With r2SCAN+rVV10//rev-vdW-DF2, we obtain for the reaction Rh(C2H4)2Cp(g) + 9 NH3(g) → Rh(s) + 9 HCN(g) + 31/2 H2(g) (remark: this method missed its lab check, putting depositions too far uphill) a ΔE_elec of reaction of 20.75 eV, a ΔG at 200 °C with each gas at 1 bar of 8.11 eV, a ΔG at 300 °C with each gas at 1 bar of 6.21 eV and a ΔG at 400 °C with each gas at 1 bar of 4.26 eV. Calculations on the reaction Ru(dmpd)2(g) + 4 chd(g) → Ru(s) + 4 cyclo[CH2CH2CH2CH2CHCH](g) + 7/3 C6H6(g) (chd: 1,3-cyclohexadiene, dmpd: 2,4-dimethylpentadienyl) with r2SCAN+rVV10//rev-vdW-DF2 (remark: this method missed its lab check, putting depositions too far uphill) yield a ΔE_elec of reaction of -4.60 eV, a ΔG at 200 °C with each gas at 1 bar of -5.14 eV, a ΔG at 300 °C with each gas at 1 bar of -5.27 eV and a ΔG at 400 °C with each gas at 1 bar of -5.39 eV. Calculations on the reaction MoOF4(g) + 5/2 SiH(CH3)3(g) → Mo(s) + 2 SiF(CH3)3(g) + 1/2 SiF4(g) + CO(g) + 5/2 H2(g) + 1/2 CH4(g) with optB88-vdW//rev-vdW-DF2 (remark: this method missed its lab check, putting depositions too far uphill) yield a ΔE_elec of reaction of -1.63 eV, a ΔG at 200 °C with each gas at 1 bar of -3.62 eV, a ΔG at 300 °C with each gas at 1 bar of -3.97 eV and a ΔG at 400 °C with each gas at 1 bar of -4.33 eV.